At the r2SCAN level, trigonal Ac<sub>2</sub>O<sub>3</sub> (P-3m1, No. 164) shows a net magnetic moment μ of 0.0 μB/atom. According to r2SCAN, Ni2TaSi (Imm2) has a net magnetic moment μ of 0.0 μB/atom. According to PBEsol, hexagonal Al<sub>7</sub>CrNb<sub>16</sub>C<sub>8</sub> (P-6m2, No. 187) has a net magnetic moment μ of 0.1 μB/atom. At the r2SCAN+rVV10 level, orthorhombic AsF<sub>3</sub> (Pnma, No. 62) shows a net magnetic moment μ of 0.0 μB/atom.